{"formula": "dimerized Ge(100)-(2×1) with one terminal Ge-H bond per dimer atom", "case": "etch step (*Ge)2(*GeH)GeF + H2O(g) → (*Ge)2GeF(OH) + *GeH2 (H2O breaking the Ge-Ge dimer bond), cell area 1.28 nm²", "xc": "r2SCAN+rVV10", "remark": "this method missed its lab check on barriers", "ΔE‡ relative to the adsorbed reactants [eV]": 1.12}
{"formula": "hydroxylated α-cristobalite SiO2(101) (single silanols, 4.9 OH/nm²)", "case": "reaction O-H* + O-AlMe2* → (O)2AlMe* + CH4 (later ligand exchange; following O-H* + AlMe3 → O-AlMe2* + CH4; the grafted Al is bonded to one O and one OH of the surface), cell area 1.63 nm²", "xc": "HSE06-D3(BJ)//r2SCAN+rVV10 with a CCSD(T) cluster correction", "remark": "r2SCAN+rVV10 missed its lab check on barriers", "energy barrier [eV]": 0.75, "reverse activation barrier Ea,r with respect to the adsorbed products [eV]": 1.66}
{"formula": "Si(100)(2×1)-F, one F atop each dimer atom", "case": "etch step (*Si)GeF3 → *SiF + GeF2(g) (GeF2 leaving; once the site has reacted with 2 F2; Ge in place of the reacting Si atom), 1.18 nm² supercell", "xc": "ωB97M-V//r2SCAN+rVV10", "remark": "r2SCAN+rVV10 missed its lab check on barriers", "activation energy Ea [eV]": 1.20}
{"formula": "β-Si3N4(0001) with 6.0 NH2 and 6.0 NH per nm²", "case": "etch step (*N)2(*NH)SiCl + HF(g) → (*N)(*NH)SiClF + *NH (HF breaking the Si-N back bond (to *N)), 1.50 nm² cell", "xc": "HSE06-D3(BJ)//r2SCAN+rVV10 with a CCSD(T) cluster correction", "remark": "r2SCAN+rVV10 missed its lab check on barriers; a higher saddle may lie on the way; the saddle covers only a later part of the step", "ΔE‡ relative to the adsorbed reactants [eV]": 1.85, "transition state energy ETS referenced to the free reactants [eV]": 1.10}